Calculated properties

α-cristobalite SiO2(101) surface with 4.9 Si-H groups per nm², reaction Ru(PhEt)(Et-chd) → Ru(PhEt)* + Et-chd (with further changes of bonds; Ru(PhEt)(Et-chd) = (1-ethyl-1,4-cyclohexadiene)(ethylbenzene)ruthenium), 1.63 nm² supercell | HSE06-D3(BJ)//r2SCAN+rVV10 (remark: not checked against measurements; other bonds change too) | reaction energy between isolated reactants and isolated products 0.90 eV
amorphous HfO2 with 6.7 OH per 100 Å² of surface, reaction [C6H5O3P]H* + Hf(NMe2)4 → [C6H5O3P]Hf(NMe2)3* + HNMe2 (Hf(NMe2)4 = tetrakis(dimethylamido)hafnium) at a full inhibitor layer of phenylphosphonic acid (bound by PhPO3H2 + OH* → PC6H5O3* + H* + H2O; 3.3 per nm²), 1.19 nm² supercell | ωB97M-V//r2SCAN+rVV10 (remark: not checked against measurements; one patch of a glass that a learned potential made) | final-state energy with products adsorbed, relative to reactants at infinite separation -1.09 eV
hydroxylated hexagonal La2O3(0001), with 10.0 OH per nm², reaction Ru(tmm)(CO)3 → Ru(tmm)(CO)2* + CO (Ru(tmm)(CO)3 = tricarbonyl(trimethylenemethane)ruthenium), 1.20 nm² cell | r2SCAN+rVV10 (remark: not checked against measurements; other bonds change too; the slab has a lower form; the surface has many forms, and lower ones may exist) | final-state energy with products adsorbed, relative to reactants at infinite separation 0.54 eV | reaction energy between isolated reactants and isolated products 0.67 eV | product desorption energy 0.13 eV
bare TiN(100) surface, reaction MoO2Cl2 → MoO2Cl* + Cl* at a full inhibitor layer of methanethiol (bound by MeSH → CH3S* + ½ H2; 6.2 per nm²), 1.78 nm² supercell | r2SCAN+rVV10 (remark: not checked against measurements; a product has no bond to the surface, and might desorb; other bonds change too) | final-state energy with products adsorbed, relative to reactants at infinite separation -0.84 eV
Ru(0001) at full monolayer H* coverage on fcc sites, reaction HfCp(NMe2)3 → Hf(C5H5)(NMe2)2* + NMe2* (HfCp(NMe2)3 = (cyclopentadienyl)tris(dimethylamido)hafnium), 1.01 nm² supercell | optB88-vdW//r2SCAN+rVV10 (remark: not checked against measurements) | final-state energy with products adsorbed, relative to reactants at infinite separation -0.20 eV
amorphous MoO3 with 4.1 OH per nm² (a model of molybdenum's native oxide), carrying the product of Ru(cymene)(chd) → Ru(cymene)* + chd, reaction Ru(cymene)* + H2 → RuH(cymene)* + H* (with that H on an atom that held the fragment), 1.46 nm² supercell | rev-vdW-DF2//r2SCAN+rVV10 (remark: not checked against measurements; one patch of a glass that a learned potential made; the precursor's own reaction is doubtful) | final-state energy with products adsorbed, relative to reactants at infinite separation -0.08 eV
model of the native oxide film on cobalt, wurtzite CoO(0001) with bridging OH at a surface density of 5.7 nm⁻², reaction Ru(acac)2(CO)2 → Ru(acac)(CO)2* + acac* (Ru(acac)2(CO)2 = bis(acetylacetonato)dicarbonylruthenium), 1.40 nm² supercell | HSE06-D3(BJ)//r2SCAN+rVV10 (remark: not checked against measurements) | reaction energy from the separated reactants to the adsorbed products, with the surface annealed -1.38 eV
Mo(110) with a (2×1) array of threefold-coordinated O adatoms at a coverage of 0.5 ML, reaction C4H9S* → C4H9* + S* at a full inhibitor layer of butanethiol (bound by BuSH → C4H9S* + ½ H2; 5.0 per nm²), 1.82 nm² supercell | RPBE//r2SCAN+rVV10 (remark: r2SCAN+rVV10 missed its lab check on layers' densities and losses; the products may lie far above their lowest places) | reaction energy excluding product desorption 1.10 eV
amorphous WO3 with 4.1 OH per nm² (a model of tungsten's native oxide), carrying the product of O-H* + RuCpEt(CO)2 → O-Ru(C5H5)(CO)2* + C2H6, reaction Ru(C5H5)(CO)2* + H2 → RuH(CO)2* + CpH, 1.46 nm² supercell | r2SCAN+rVV10 (remark: not checked against measurements; one patch of a glass that a learned potential made; the precursor's own reaction is doubtful) | reaction energy between isolated reactants and isolated products 1.12 eV
pristine Cu(110), reaction MoCl5 → MoCl4* + Cl*, 1.08 nm² supercell | r2SCAN+rVV10 (remark: not checked against measurements) | reaction energy from the separated reactants to the adsorbed products, with the surface annealed -5.97 eV
silicon (100)-(2×1) surface in which every dimer carries one OH group and one hydrogen atom (OH always on the same side of the row), reaction O-H* + Hf(NEtMe)4 → O-Hf(NEtMe)3* + HNEtMe (Hf(NEtMe)4 = tetrakis(ethylmethylamido)hafnium), 1.18 nm² supercell | r2SCAN+rVV10 (remark: not checked against measurements) | final-state energy with products adsorbed, relative to reactants at infinite separation -2.57 eV | reaction energy between isolated reactants and isolated products -1.66 eV | product desorption energy 0.91 eV
amorphous Si3N4 with 4.3 NH2 and 4.3 NH per nm², reaction Ru(tmm)(CO)3 → Ru(tmm)(CO)2* + CO (Ru(tmm)(CO)3 = tricarbonyl(trimethylenemethane)ruthenium) at a full inhibitor layer of 1,2-ethanedithiol (bound by ethanedithiol + NH2* → C2H5S2* + NH3; 3.4 per nm²), less one molecule per cell,, 1.16 nm² cell | r2SCAN+rVV10 (remark: not checked against measurements; its edge-sharing tetrahedra may be unusually reactive; one patch of a glass that a learned potential made; the reference layer relaxed to a lower form; the slab has a lower form) | final-state energy with products adsorbed, relative to reactants at infinite separation 0.63 eV | reaction energy between isolated reactants and isolated products 0.82 eV